Computed values

Crystal, System, Functional, Remark, Result
bond scission of adsorbed SiF4 that gives SiF3* and F* on molybdenum (111), -, harmonic transition-state theory on RPBE//rev-vdW-DF2, "DFT didn't follow the whole path; the reactant is unbound in this method, so this means little", log10 of the forward rate constant in s⁻¹ (200 °C) 10.2; log10 of the forward rate constant in s⁻¹ (300 °C) 10.6; log10 of the forward rate constant in s⁻¹ (400 °C) 10.8
CHCHCHC* → CHCHC* + CH* on Al-terminated RuAl(100), -, harmonic transition-state theory on RPBE//rev-vdW-DF2, -, "log10 of the forward rate constant in s⁻¹ (200 °C) -2.3; log10 of the forward rate constant in s⁻¹ (300 °C) 0.4; log10 of the forward rate constant in s⁻¹ (400 °C) 2.3; log10 of the backward rate constant in s⁻¹ (300 °C, per site at unit coverages) 5.1"
reaction Ni(iPr-dad)* → Ni(CH3CH(CH3)NCHCHNC(CH3)CH3)* + H* on Ni(111), "iPr-dad: 1,4-diisopropyl-1,4-diazabutadiene", harmonic transition-state theory on r²SCAN+rVV10//rev-vdW-DF2, the same calculation in rev-vdW-DF2 missed its lab check on barriers, "log10 of the forward rate constant in s⁻¹ (200 °C) 9.0; log10 of the forward rate constant in s⁻¹ (300 °C) 9.7; log10 of the forward rate constant in s⁻¹ (400 °C) 10.3; log10 of the backward rate constant in s⁻¹ (300 °C, per site at unit coverages) 6.3"
the reaction CH3C(CH2)O* → CH3C(CH)O* + H* on N/Ti-terminated TiN(100), -, harmonic transition-state theory on rev-vdW-DF2, this method missed its lab check on barriers, "log10 of the forward rate constant in s⁻¹ (200 °C) -0.4; log10 of the forward rate constant in s⁻¹ (300 °C) 1.9; log10 of the forward rate constant in s⁻¹ (400 °C) 3.4; log10 of the backward rate constant in s⁻¹ (300 °C, per site at unit coverages) 10.1"